Computed values

TiVAl2 [P4/mmm, No. 123]
functional: r2SCAN meta-GGA
electrons per atom (filled shells, Ti 3d): 3.0
band centre from the Fermi level (filled shells, Ti 3d): -1.49 eV
electrons per atom (filled shells, V 3d): 4.0
band centre from the Fermi level (filled shells, V 3d): -1.87 eV
electrons per atom (filled shells, Al 3p): 2.4
band centre from the Fermi level (filled shells, Al 3p): -3.37 eV

Na2Cu3(SeO3)4·4H2O [P2_1/c, No. 14]
functional: r2SCAN+U
electrons per atom (filled shells, Cu 3d): 9.2
band centre from the valence band top (filled shells, Cu 3d): -3.09 eV
electrons per atom (filled shells, H 1s): 0.4
band centre from the valence band top (filled shells, H 1s): -7.08 eV
electrons per atom (filled shells, Se 4p): 2.1
band centre from the valence band top (filled shells, Se 4p): -4.68 eV

Cu2CoF6 [C2/m, No. 12]
functional: r2SCAN+U
electrons per atom (filled shells, Cu 3d): 9.1
band centre from the valence band top (filled shells, Cu 3d): -3.08 eV
electrons per atom (filled shells, Co 3d): 7.1
band centre from the valence band top (filled shells, Co 3d): -2.15 eV
electrons per atom (filled shells, F 2p): 5.7
band centre from the valence band top (filled shells, F 2p): -3.48 eV

PtAs2 [Pa-3, No. 205]
functional: r2SCAN meta-GGA
electrons per atom (filled shells, Pt 5d): 8.7
band centre from the valence band top (filled shells, Pt 5d): -4.20 eV
electrons per atom (filled shells, As 4s): 1.7
band centre from the valence band top (filled shells, As 4s): -11.20 eV
electrons per atom (filled shells, As 4p): 3.4
band centre from the valence band top (filled shells, As 4p): -3.76 eV

Ce2HfNbN5 [Cmc21]
functional: r2SCAN meta-GGA
electrons per atom (filled shells, Ce 5d): 1.5
band centre from the Fermi level (filled shells, Ce 5d): -3.89 eV
electrons per atom (filled shells, Ce 4f): 1.1
band centre from the Fermi level (filled shells, Ce 4f): -0.91 eV
electrons per atom (filled shells, Hf 5d): 2.0
band centre from the Fermi level (filled shells, Hf 5d): -4.22 eV

FrPH [P1, No. 1]
functional: r2SCAN+rVV10
electrons per atom (filled shells, P 3p): 4.0
band centre from the valence band top (filled shells, P 3p): -2.01 eV
electrons per atom (filled shells, H 1s): 1.1
band centre from the valence band top (filled shells, H 1s): -6.36 eV

Pd3Ge [I4/mcm, No. 140]
functional: r2SCAN meta-GGA
electrons per atom (filled shells, Pd 4d): 9.3
band centre from the Fermi level (filled shells, Pd 4d): -2.97 eV
electrons per atom (filled shells, Ge 4s): 1.5
band centre from the Fermi level (filled shells, Ge 4s): -9.03 eV
electrons per atom (filled shells, Ge 4p): 2.5
band centre from the Fermi level (filled shells, Ge 4p): -4.50 eV

PdCd2Ga [P63/mmc]
functional: r2SCAN meta-GGA
electrons per atom (filled shells, Pd 4d): 9.4
band centre from the Fermi level (filled shells, Pd 4d): -3.60 eV
electrons per atom (filled shells, Cd 4d): 10
band centre from the Fermi level (filled shells, Cd 4d): -9.36 eV
electrons per atom (filled shells, Ga 4s): 1.5
band centre from the Fermi level (filled shells, Ga 4s): -6.48 eV

IrMoO6 [P2_1/c, No. 14]
functional: r2SCAN meta-GGA
electrons per atom (filled shells, Ir 5d): 6.0
band centre from the Fermi level (filled shells, Ir 5d): -5.64 eV
electrons per atom (filled shells, Mo 4d): 3.4
band centre from the Fermi level (filled shells, Mo 4d): -5.13 eV
electrons per atom (filled shells, O 2p): 4.7
band centre from the Fermi level (filled shells, O 2p): -3.72 eV

Cu2HgGeTe3S [Cm, No. 8]
functional: r2SCAN+rVV10
electrons per atom (filled shells, Ge 4p): 2.4
electrons per atom (filled shells, Te 5s): 1.8
band centre from the Fermi level (filled shells, Te 5s): -11.82 eV
electrons per atom (filled shells, Te 5p): 4.5
band centre from the Fermi level (filled shells, Te 5p): -3.30 eV
electrons per atom (filled shells, S 3p): 4.8

LuHPo [P-6m2, No. 187]
functional: r2SCAN meta-GGA
electrons per atom (filled shells, Lu 5d): 2.2
band centre from the valence band top (filled shells, Lu 5d): -3.02 eV
electrons per atom (filled shells, Lu 4f): 14
band centre from the valence band top (filled shells, Lu 4f): -5.25 eV
electrons per atom (filled shells, H 1s): 1.2
band centre from the valence band top (filled shells, H 1s): -4.06 eV

Y8Al3Ge9 [C2/m, No. 12]
functional: r2SCAN meta-GGA
electrons per atom (filled shells, Y 4d): 2.1
band centre from the Fermi level (filled shells, Y 4d): -2.07 eV
electrons per atom (filled shells, Al 3p): 2.1
band centre from the Fermi level (filled shells, Al 3p): -3.34 eV
electrons per atom (filled shells, Ge 4s): 1.3
band centre from the Fermi level (filled shells, Ge 4s): -8.57 eV

Zn2TeS [P-4m2, No. 115]
functional: r2SCAN meta-GGA
electrons per atom (filled shells, Zn 3d): 10
band centre from the valence band top (filled shells, Zn 3d): -6.84 eV
electrons per atom (filled shells, Te 5s): 1.9
band centre from the valence band top (filled shells, Te 5s): -11.08 eV
electrons per atom (filled shells, Te 5p): 5.1
band centre from the valence band top (filled shells, Te 5p): -2.29 eV

CsScGeTe3 [P2_1/m, No. 11]
functional: r2SCAN+rVV10
electrons per atom (filled shells, Ge 4p): 2.3
electrons per atom (filled shells, Te 5s): 1.8
band centre from the valence band top (filled shells, Te 5s): -10.75 eV
electrons per atom (filled shells, Te 5p): 4.6
band centre from the valence band top (filled shells, Te 5p): -2.18 eV

K3VO3S [P2_1/m, No. 11]
functional: r2SCAN meta-GGA
electrons per atom (filled shells, S 3p): 5.0
band centre from the valence band top (filled shells, S 3p): -0.78 eV

Ta5Ni4As4 [I4/m, No. 87]
functional: r2SCAN meta-GGA
electrons per atom (filled shells, Ta 5d): 4.2
band centre from the Fermi level (filled shells, Ta 5d): -3.16 eV
electrons per atom (filled shells, Ni 3d): 8.9
band centre from the Fermi level (filled shells, Ni 3d): -2.22 eV
electrons per atom (filled shells, As 4s): 1.4
band centre from the Fermi level (filled shells, As 4s): -13.39 eV